Within HSE06, In₃As₂ in R3̄m (remark: without LO-TO splitting) is found to have a highest phonon wavenumber at q = 0 (without LO–TO splitting) of 152 cm-1.
Within SG4, SrThCl₆ in R3̄ (remark: without LO-TO splitting) is found to have a highest phonon wavenumber at q = 0 (without LO–TO splitting) of 304 cm-1.
Within PBEsol, NbRuCo₂ in P4/mmm (remark: without LO-TO splitting) is found to have a highest phonon wavenumber at q = 0 (without LO–TO splitting) of 239 cm-1.
MgBe4S2Se3 in Imm2 was studied in PBEsol (remark: without LO-TO splitting), where its highest phonon wavenumber at q = 0 (without LO–TO splitting) equals 602 cm-1.
Mn₂IrGe in P4/mmm was studied in HSE06 (remark: without LO-TO splitting), where its highest phonon wavenumber at q = 0 (without LO–TO splitting) equals 279 cm-1.
Within r2SCAN, Ni₄SnSiO₈ in F4̄3m (at 2 gigapascals) (remark: without LO-TO splitting) is found to have a highest phonon wavenumber at q = 0 (without LO–TO splitting) of 778 cm-1.
HfNb in P2₁/m was studied in PET-OMat-S (machine-learned potential) (remark: without LO-TO splitting), where its highest phonon wavenumber at q = 0 (without LO–TO splitting) equals 174 cm-1.
Within PET-OMat-S (machine-learned potential), Ta₂NbW₃C₃ in P3m1 (remark: without LO-TO splitting) is found to have a highest phonon wavenumber at q = 0 (without LO–TO splitting) of 653 cm-1.
Within PBEsol, BaAu₂SiO₃Se in P1 (remark: without LO-TO splitting) is found to have a highest phonon wavenumber at q = 0 (without LO–TO splitting) of 872 cm-1.
Rb₂CaCl₂I₂ in I4/mmm was studied in r2SCAN (remark: without LO-TO splitting), where its highest phonon wavenumber at q = 0 (without LO–TO splitting) equals 277 cm-1.
Within vdW-DF3-opt1, BTaO₄ in F4̄3m (remark: without LO-TO splitting) is found to have a highest phonon wavenumber at q = 0 (without LO–TO splitting) of 1149 cm-1.
CTe₂ in Pa3̄ was studied in HSE06+D3 (remark: without LO-TO splitting), where its highest phonon wavenumber at q = 0 (without LO–TO splitting) equals 1132 cm-1.
Within r2SCAN, foordite (SnNb₂O₆) (under uniaxial strain of -3.6% in the [100] direction) (remark: without LO-TO splitting) is found to have a highest phonon wavenumber at q = 0 (without LO–TO splitting) of 893 cm-1.
TiPt₂S₂Se₄ in P3m1 (under biaxial strain of -0.5% in the (0001) plane) was studied in rVV10 (remark: without LO-TO splitting), where its highest phonon wavenumber at q = 0 (without LO–TO splitting) equals 303 cm-1.
Within PET-MAD-S 1.6 (machine-learned potential), Au₃CuAg₂ in C2/m (under uniaxial strain of +3% in the [010] direction) (remark: without LO-TO splitting) is found to have a highest phonon wavenumber at q = 0 (without LO–TO splitting) of 177 cm-1.
Li₂CdZnSb₂ in R3m was studied in PBEsol (remark: without LO-TO splitting), where its highest phonon wavenumber at q = 0 (without LO–TO splitting) equals 301 cm-1.
SrSn₅ in P6/mmm (keeping the SrIn₅ lattice) was studied in PBEsol (remark: without LO-TO splitting), where its highest phonon wavenumber at q = 0 (without LO–TO splitting) equals 150 cm-1.
Within HSE06, TiTa₂Mo in F4̄3m (remark: without LO-TO splitting) is found to have a highest phonon wavenumber at q = 0 (without LO–TO splitting) of 217 cm-1.
Ca₃Li₂Al in P4/mmm was studied in PET-MAD-S 1.6 (machine-learned potential) (remark: without LO-TO splitting), where its highest phonon wavenumber at q = 0 (without LO–TO splitting) equals 266 cm-1.
VPd2Pt in P4/mmm (-2.4% biaxial strain in the (100) plane, other dimensions held) was studied in r2SCAN (remark: without LO-TO splitting), where its highest phonon wavenumber at q = 0 (without LO–TO splitting) equals 240 cm-1.
TiAl in P6₃/mmc was studied in PET-OMAD-S (machine-learned potential) (remark: without LO-TO splitting), where its highest phonon wavenumber at q = 0 (without LO–TO splitting) equals 315 cm-1.
Within MACE-MPA-0 (machine-learned potential), Pb4S2SeTe in R3m (remark: without LO-TO splitting) is found to have a highest phonon wavenumber at q = 0 (without LO–TO splitting) of 238 cm-1.
Within PBEsol, InGa₂As₃ in P6₃mc (remark: without LO-TO splitting) is found to have a highest phonon wavenumber at q = 0 (without LO–TO splitting) of 265 cm-1.
Within HSE06, Sr₂CaLaIr in P4/mmm (remark: without LO-TO splitting) is found to have a highest phonon wavenumber at q = 0 (without LO–TO splitting) of 140 cm-1.